| Crystal | Case | Functional | Remark | Areal density of H2O [H2O per nm²] |
|---|---|---|---|---|
| (0001) surface of wurtzite (P63mc) GaN | with water at a chemical potential of -1.5 eV from a free molecule's energy at 0 K, lowest termination found, mean of both sides, with OH⁻ added on the polarization's positive face and H⁺ added on its negative one | r2SCAN+rVV10 | not checked against measurements | 4.3 |